## Sr5Zn6 in Cmmm
r2SCAN meta-GGA results
nearest neighbours (Zn–Zn): 2.51 Å
nearest neighbours (Sr–Zn): 3.24 Å

## CuAgZn5 in P4/mmm
r2SCAN meta-GGA results
nearest neighbours (Cu–Zn): 2.44 Å
nearest neighbours (Zn–Zn): 2.67 Å
nearest neighbours (Ag–Zn): 2.72 Å

## Ca2ZnIn8 in P4/mmm
r2SCAN meta-GGA results
nearest neighbours (Zn–In): 2.85 Å
nearest neighbours (In–In): 3.06 Å
nearest neighbours (Ca–In): 3.26 Å

## V6Mo5Pt in Immm
r2SCAN meta-GGA results
nearest neighbours (V–Mo): 2.61 Å
nearest neighbours (V–Pt): 2.68 Å

## Y2ZrRh3 in P-3m1
r2SCAN meta-GGA results
nearest neighbours (Y–Rh): 2.82 Å
nearest neighbours (Zr–Rh): 2.86 Å

## KCuNiF6 in Imma
r²SCAN+U results
nearest neighbours (Cu–F): 1.88 Å
nearest neighbours (Ni–F): 1.95 Å
nearest neighbours (K–F): 2.80 Å

## RbAgScCl5 in C2/c
r²SCAN+rVV10 results
nearest neighbours (Sc–Cl): 2.46 Å
nearest neighbours (Ag–Cl): 2.56 Å
nearest neighbours (Rb–Cl): 3.22 Å

## Sr2CePaP4 in P2/m
r²SCAN+rVV10 results
nearest neighbours (Pa–P): 2.77 Å
nearest neighbours (Ce–P): 2.92 Å
nearest neighbours (Sr–P): 3.04 Å

## SrAu3Ga5 in Cmcm
r2SCAN meta-GGA results
nearest neighbours (Au–Ga): 2.50 Å
nearest neighbours (Ga–Ga): 2.64 Å
nearest neighbours (Sr–Au): 3.42 Å

## BaNiRhGe2 in I-4m2
r2SCAN meta-GGA results
nearest neighbours (Ni–Ge): 2.39 Å
nearest neighbours (Rh–Ge): 2.39 Å
nearest neighbours (Ba–Ge): 3.44 Å

## YMg2Sn in P4/mmm
r2SCAN meta-GGA results
nearest neighbours (Mg–Mg): 3.18 Å
nearest neighbours (Y–Sn): 3.18 Å

## FeGaCl6 in Cm
r²SCAN+U+rVV10 results
nearest neighbours (Ga–Cl): 2.11 Å
nearest neighbours (Fe–Cl): 2.13 Å

## Ni9In2Sn in P4/mmm
r2SCAN meta-GGA results
nearest neighbours (Ni–Ni): 2.60 Å
nearest neighbours (Ni–Sn): 2.60 Å
nearest neighbours (Ni–In): 2.61 Å

## CaMg30TiO32 in P4/mmm
r²SCAN+U results
nearest neighbours (Mg–O): 2.01 Å
nearest neighbours (Ti–O): 2.07 Å
nearest neighbours (Ca–O): 2.18 Å

## La3Pd2Ga9 in Immm
r2SCAN meta-GGA results
nearest neighbours (Pd–Ga): 2.58 Å
nearest neighbours (Ga–Ga): 2.60 Å
nearest neighbours (La–Ga): 3.17 Å

## TiMoC2 in R-3m
r2SCAN meta-GGA results
nearest neighbours (Ti–C): 2.16 Å
nearest neighbours (Mo–C): 2.18 Å